[r²SCAN] Nb (space group Im-3m): mass per unit volume = 8.56 g/cm^3, crystal binding energy relative to isolated atoms = 6.43 eV atom⁻¹, DOS(EF) = 1.419 per eV per atom; vs experiment: density = 8.569 g/cm³ (293 K), cohesive energy = 7.57 eV per atom (0 K)